{"compound": "glassy Nb2O5", "system": "reaction Nb-O + HF → Nb-F + H-O of one molecule with one Nb-O bond, at a representative 2 Å Nb–O bond, attacked Nb coordinated by 6 O, leaving O by 2 Nb, Nb–O–Nb angle 163°, before adsorption of the molecule", "method": "r2SCAN+rVV10", "remark": "a learned potential made the glass", "q_Bader(attacked Nb) [e]": 2.87, "net Bader charge on the departing O [e]": -1.13}